Simulation summary

formula; space group; system; method; remark; result
diffusion of the pair of substitutional S and a vacancy on Al sites along the coincidence interface of Al3Sc(111) with O-terminated α-quartz SiO2(0001); -; matched at 3:4 surface cells, rotated by 30°, SiO2 strained by 1.7% and 1.7%; r²SCAN; "this method missed its lab check; an idealized interface; a lower structure may exist"; "migration barrier (along [10-1]) 2.98 eV; migration barrier (along [-12-1]) 2.98 eV; migration barrier in the easiest direction minus the bulk's 1.57 eV; migration barrier in the easiest direction minus the bulk's, plus the segregation energy -2.58 eV"
W; Im-3m; random distribution of Rh on the W sublattice, concentration of 12.0 per 100 host sites, no thermal vibrations, isotropic average; PBEsol + Kubo-Greenwood; -; "residual resistivity 53.7 μΩ cm; residual resistivity per defect concentration 4.5 μΩ cm per % of sites"
Si3H8 on Mo3Si(110) with Si termination and an I precoverage of 5.9 per nm²; -; slab cell with a surface area of 1.35 nm²; RPBE//rev-vdW-DF2; "the same calculation in rev-vdW-DF2 missed its lab check on clean surfaces; it may split as it lands; it binds differently on the clean surface"; change in adsorption energy from the clean surface (positive if weaker) 1.16 eV
(101) surface of α-cristobalite SiO2 with 4.9 Q³ silanols/nm²; -; "band of the O-H stretch of hydrogen-bonded OH bonded to Si (the higher in wavenumber of 2 such; one mode per cell) at the reacting site after the step O-Ru(EtCp)* + N2H4 → O-Ru(NHNH2)* + EtCpH (earlier: Ru(EtCp)(dmpd) binds at O-H and loses dmpd as Hdmpd; dmpd = 2,4-dimethylpentadienyl), 1.6 nm² per periodic cell"; rev-vdW-DF2; "not checked against measurements; the product may have lower forms"; infrared intensity (per cell, field normal to the surface) 14 km/mol
Si0.5Ge0.5(100)-(2×1), with one H on each dimer atom; -; etch step (*Ge)(*Si)(*SiH)GeH + H(g) → (*Ge)(*SiH)GeH2 + *Si• (H• breaking the Ge-Si back bond, from the Ge side), at a site with one Ge that starts bonded to H at 1.54, Si at 2.40, Si at 2.46 and Ge at 2.44 Å, whose 2.40 Å bond breaks, 1.22 nm² cell; HSE06-D3(BJ)//r²SCAN+rVV10; "its k-points omit Γ, so the gap may be too wide; one random arrangement of the alloy"; "computed gap of the thin slab with its surface states (before the step) 2.07 eV; highest occupied level of the slab (before the step, relative to vacuum) -5.26 eV; lowest unoccupied level of the slab (before the step, relative to vacuum) -3.19 eV; computed gap of the thin slab with its surface states (with the products adsorbed) 1.14 eV"
amorphous ternary oxide containing indium and zinc in a mole ratio of 1 to 5; -; Zn atom (bonded to 4 O at 1.93 to 2.00 Å), defect-free, melt-quenched sample 5; LAK on r²SCAN geometries; "such values missed their lab check; a learned potential made the glass"; quadrupole coupling C_Q of ⁶⁷Zn -16.6 MHz
amorphous ternary oxide containing gallium and zinc in a mole ratio of 2 to 1; -; "O atom (bonded to 2 Ga and 1 Zn; 3.49 Å from the defect) at interstitial H (charge -1; as H on metal; nearest metals Ga at 1.6 Å, Ga at 2.5 Å, Zn at 2.6 Å, Ga at 2.9 Å and Ga at 3.1 Å)"; r²SCAN; "not checked against measurements; a learned potential made the glass; usually not the lowest form at this charge; without the cell's charged background, about 0.2 eV higher per unit of positive charge; with the core hole its sign may differ"; "initial-state O 1s binding-energy shift (relative to its element's mean in the defect-free film) -0.33 eV; initial-state O 1s binding-energy shift (relative to the same atom without the defect) -0.04 eV"
ferroelectric orthorhombic HfO2; -; strontium on the hafnium site, charge -1, spin 1/2, about C1 symmetry, nucleus: Hf with 7 O at 2.02 to 2.24 Å, 2.08 Å from the atom with the most spin; PBEsol on HSE06 geometries; "this charge is never the stable one; the electron may be partly the host's own; the isotropic part lacks core polarization"; "isotropic ¹⁷⁷Hf hyperfine coupling a -18.4 MHz; axial ¹⁷⁷Hf hyperfine coupling b (A∥ = a + 2b) -0.70 MHz"
Ge-for-Ni substitution in amorphous Ni60Nb40; -; site average; RPBE on r²SCAN geometries; "the same calculation in r2SCAN missed its lab check; a learned potential made the glass; only 2 sites gave a value; sites were chosen for an easy hop of the host's atom"; activation energy of the vacancy hop relative to Ni's own (barrier difference less binding) -0.30 eV
amorphous ternary oxide containing indium and gallium in a mole ratio of 1 to 5; -; "O atom (bonded to 3 Ga; 3.60 Å from the defect) at interstitial H (charge -1; as a hydroxyl; nearest metals Ga at 2.5 Å, In at 2.7 Å, Ga at 2.7 Å, Ga at 2.9 Å and Ga at 2.9 Å)"; r²SCAN; "not checked against measurements; a learned potential made the glass; metals trap two of the electrons, and in HSE06 such forms are almost never as stable as charge +1; without the cell's charged background, about 0.2 eV higher per unit of positive charge; with the core hole its sign may differ"; "initial-state O 1s binding-energy shift (relative to its element's mean in the defect-free film) 0.41 eV; initial-state O 1s binding-energy shift (relative to the same atom without the defect) 0.00 eV"
(2×1)-reconstructed Si(100) surface with one Si–OH and one Si–H per dimer, all Si–OH on the same side of the row; -; "Ti atom (in C4H12O4Ti; bonded to 4 O, and to O of the surface) of reacted Ti(OMe)4 (turned into C4H13O5Ti (with OH from the slab, on Si)), adsorbate coverage of 0.85 per nm²"; r²SCAN on r²SCAN+rVV10 geometries; "the surface is metastable, as it has a lower form; other products may be lower; less sure, as electrons probably drifted into a level that the hole pulls down"; "Bader charge of Ti (with the core hole, counting its charge) 2.00 e; adsorbate's gain of Bader electrons with the core hole (which overstates the charge transfer) 0.59"
α-quartz GeO2; P3121; Y on Ge's site next to interstitial H, charge 0, C1 symmetry, local vibrational mode: the 4th highest of 4, mostly of atoms other than the defect's H, in a phonon gap; r²SCAN; its lab check passed, but had no case like this; "isotope shift of the harmonic wavenumber (D in place of the defect's H) -9.1 cm-1; harmonic H/D wavenumber ratio (D in place of the defect's H) 1.025; isotope shift of the harmonic wavenumber (¹⁸O in place of ¹⁶O at an O 0.98 Å from the defect's H) -14.4 cm-1"
thermal ALD of ZrSi2 on Si-terminated ZrSi2(021) (axes c < a < b) from ZrCpCl3, then SiHCl3, then H2; -; doses: 10 Pa for 2 s then 100 Pa for 10 s then 100 Pa for 10 s, with 5 s purges; a mean-field microkinetic model on optB88-vdW//rev-vdW-DF2 (worse than guessing on published processes); "this model missed its lab check; the model has no sink for the precursor's carbon, so any that stays limits growth; some by-products' volatility is assumed; saturation is unsure, as dense layers rebuild the surface; etching, with solid C favoured; that may be false, as this functional puts deposition too far uphill; the amount may depend on the film's assumed reach"; "net Si growth per cycle (400 °C) -10 atoms/nm²; net Zr growth per cycle (400 °C) -5.0 atoms/nm²"
TaSi2; P6_222; Ir in solid solution, chemical-potential range limited by precipitation of the pure elements or by vacancies forming spontaneously, without other compounds as competing phases; r²SCAN; this method missed its lab check; "equilibrium activation energy of diffusion by Si vacancies, from its most stable site (Ta-rich) 1.92 eV; equilibrium activation energy of diffusion by Si vacancies, from its most stable site (Si-rich) 3.53 eV"
Ta_n cluster (n = 3) on a clean wurtzite ZnO(10-10) slab; -; best structure found, including reacted configurations; PBEsol; "the same calculation in r2SCAN+rVV10 missed its lab check; may include a change of the surface itself; an atom lies within the surface; it reacts with the surface, and a lower structure may well be missing"; "binding energy per atom against isolated adatoms (positive if bound) 0.05 eV; energy per atom relative to the bulk metal -0.57 eV"
wurtzite AlN; P63mc; Be on Al's site next to Zr on Al's site, charge +1, spin 1/2, about C1 symmetry, nucleus: Al with 4 N at 1.87 to 1.89 Å, 1.88 Å from the atom with the most spin; DD-PBE0 on HSE06 geometries; -; "quadrupole coupling eQVzz/h of ²⁷Al -3.58 MHz; net spin on the atom (in its Voronoi cell) -0.001 electrons"